Simulation summary

crystal	theory	remark	adsorption Gibbs free energy ΔG_ads(T, p) at T = 200 °C and p = 10 Pa, harmonic approximation [eV]	adsorption Gibbs free energy ΔG_ads(T, p) at T = 300 °C and p = 10 Pa, harmonic approximation [eV]	adsorption Gibbs free energy ΔG_ads(T, p) at T = 400 °C and p = 10 Pa, harmonic approximation [eV]
Si(CH3)3(N(CH3)2) adsorbed on Mo(110)	r2SCAN+rVV10//rev-vdW-DF2	the same calculation in rev-vdW-DF2 missed its lab check on binding energies	0.07	0.36	0.65
adsorbed W(C6H6)2 on Si-terminated tetragonal WSi2(112)	r2SCAN+rVV10//rev-vdW-DF2	the same calculation in rev-vdW-DF2 missed its lab check on binding energies	-0.02	0.25	0.51
CH3CH(CH3)CH(CH3)CH3 adsorbed on Al-terminated RuAl(100)	r2SCAN+rVV10//rev-vdW-DF2	the same calculation in rev-vdW-DF2 missed its lab check on binding energies	0.64	0.87	1.10
MoO2Br adsorbed on Si-terminated hexagonal MoSi2(10-11)	rev-vdW-DF2	this method missed its lab check on binding energies	-3.30	-2.99	-2.69